First-principles data

When elpasolite Cs₂NaScCl₆ is calculated with r2SCAN+rVV10, the V/N is 28 Å³ per atom. When Ga₂Si₄O₁₁ (P1) is calculated with r2SCAN+rVV10, the V/N is 13 Å³ per atom. When ZrNbO₄F (P222₁) is calculated with r2SCAN meta-GGA, the formation energy per atom is -3.3 eV atom⁻¹. When the (011̄5) surface plane of MoB₃ (R3̄m) is calculated with r2SCAN meta-GGA, the WF is 4.2 eV. When YTa₂Os₃ (P4/mmm) is calculated with r2SCAN meta-GGA, the mass per unit volume is 16.18 g cm⁻³, the formation energy with respect to competing phases is -12 meV atom⁻¹, the E_coh is 7.77 eV atom⁻¹ and the electronic density of states at the Fermi level N(EF) is 0.27 per eV per atom. When LiGe2Te3 (C2/m) is calculated with r2SCAN+rVV10, the net magnetic moment μ is 0.0 Bohr magnetons per atom. We ran the Bethe-Salpeter equation (on r2SCAN's bands) on CsTeF₅ (Pnma) and found that its BSE binding energy of the lowest singlet exciton is 2.033 eV, its exciton singlet–triplet splitting is 1085.4 meV, its f_osc (first bright exciton, optimal polarization) is 2.8 per nm³, its total oscillator strength of the lowest bright exciton is 0.95 per nm³, its energy of the first non-dark singlet exciton relative to the lowest singlet is 203 meV and its energy of the first bright exciton relative to the lowest singlet exciton is 203 meV. We ran r2SCAN meta-GGA on YPd₂Ge (Pnma) and found that its formation energy per atom is -0.9 eV atom⁻¹.